First-principles data

tetragonal Ni$_3$ScCa$_2$As$_4$ (P$\bar{4}$m2, No. 115) by r2SCAN -> average Ca Bader charge 1.42 e, average Sc Bader charge 1.53 e, average Ni Bader charge -0.22 e, average As Bader charge -0.93 e